Simulation summary

formula & space group & functional & result \\
\hline
intermetallic Sr$_{2}$Pd$_{2}$In & #15 & DFT-r2SCAN & RMS atomic displacement (In, a axis, 298 K) 0.103 Å; rms displacement of In along the b axis at 298 K 0.105 Å; u$_{rms}$,∥c(In, 298 K) 0.098 Å \\
Cu$_{2}$Se$_{3}$Si & #9 & DFT-r2SCAN & wavenumber shift per unit pressure of the highest-lying mode 6.1 cm-1/GPa; γ$_{i}$ of the highest-frequency mode 1.03; minimum mode Grüneisen parameter for frequencies at or above 50 cm-1 -1.0; incompressibility 72 GPa \\
Ba$_{2}$F$_{5}$O$_{8}$Si$_{2}$Y$_{3}$ & #32 & DFT-r2SCAN & RMS atomic displacement (F, a axis, 298 K) 0.101 Å; rms displacement of F along the b axis at 298 K 0.125 Å; u$_{rms}$,∥c(F, 298 K) 0.109 Å \\
chalcopyrite As$_{2}$BeGe & - & DFT-r2SCAN & maximum longitudinal piezoelectric stress coefficient 0.17 C/m2; maximum longitudinal piezoelectric coefficient d$_{33}$* 1.2 pC/N; maximum shear piezoelectric charge constant 2.1 pC/N; magnitude of d$_{h}$ 0.0 pC/N; maximum longitudinal piezoelectric voltage coefficient 10.9 mV m/N; maximum thickness-mode electromechanical coupling coefficient k_t² 0.2 % \\